Compound & Symmetry & Case & Method & Remark & Result \\
\hline
ZrWN2 & R-3m & - & LDA & - & electronic density of states near the Fermi level (within about 0.2 eV) 0.487 states/eV per atom; Fermi-surface average of vF 6.031 10⁵ m/s \\
RuWN2 & P4/mmm & - & WC & - & electronic density of states near the Fermi level (within about 0.2 eV) 0.772 states/eV per atom; Fermi-surface average of vF 3.814 10⁵ m/s \\
LaBiFe2O6 & R3 & -1.6% biaxial strain parallel to (0001) & PBEsol & doubtful: the cells may be in different spin or electronic states, so their differences needn't come from the stated change & electronic density of states near the Fermi level (within about 0.2 eV) 0.407 states/eV per atom; spin polarization near the Fermi level -97.51 %; maximum local spin moment 3.200 Bohr magnetons; ΔE vs. the undeformed cell 4.227 meV per atom; ⟨σ∥⟩ (tension positive) -3.807 GPa \\
Zr3MoN4 & Cmmm & at 12 GPa & PBEsol & - & electronic density of states near the Fermi level (within about 0.2 eV) 0.308 states/eV per atom \\
Hf2VC3 & I4/mmm & - & WC & - & electronic density of states near the Fermi level (within about 0.2 eV) 0.377 states/eV per atom \\
RuRh3Co2 & C2/m & +2.4% biaxial strain in the (001) plane & PBE & - & electronic density of states near the Fermi level (within about 0.2 eV) 1.459 states/eV per atom; spin polarization near the Fermi level -4.87 %; maximum local spin moment 1.448 Bohr magnetons \\
BaSrRu2O6 & Fm-3m & - & PBE & - & electronic density of states near the Fermi level (within about 0.2 eV) 0.537 states/eV per atom; spin polarization near the Fermi level 4.00 %; maximum local spin moment 1.076 Bohr magnetons \\
Sr2TiFeO6 & P4/mmm & - & PBEsol & - & electronic density of states near the Fermi level (within about 0.2 eV) 0.267 states/eV per atom; spin polarization near the Fermi level -77.94 %; maximum local spin moment 2.280 Bohr magnetons \\
TaMo & R-3m & - & LAK & - & electronic density of states near the Fermi level (within about 0.2 eV) 0.795 states/eV per atom \\
WMoO6 & P4/mmm & at 5 GPa & PBEsol & doubtful & electronic density of states near the Fermi level (within about 0.2 eV) 0.087 states/eV per atom \\
Ag5CuSn2 & Pm & - & PBEsol & doubtful: the k-mesh, or the interpolation on it, may be too coarse & electronic density of states near the Fermi level (within about 0.2 eV) 0.256 states/eV per atom \\
CoNi3GeSi3 & Pm & - & LDA & - & electronic density of states near the Fermi level (within about 0.2 eV) 0.282 states/eV per atom \\
CoNiAl2 & Cmcm & +2% biaxial strain parallel to (001) & PBEsol & - & electronic density of states near the Fermi level (within about 0.2 eV) 0.747 states/eV per atom; maximum local spin moment 0.003 Bohr magnetons \\
TiMoC2 & Pmm2 & - & PBEsol & - & electronic density of states near the Fermi level (within about 0.2 eV) 0.858 states/eV per atom; Fermi-surface average of vF 2.613 10⁵ m/s \\
Pd2IrNiGe2 & P-6m2 & - & r²SCAN & - & electronic density of states near the Fermi level (within about 0.2 eV) 0.464 states/eV per atom \\
Mg2Co3Ni3C2 & P-4m2 & - & LDA & - & electronic density of states near the Fermi level (within about 0.2 eV) 0.622 states/eV per atom \\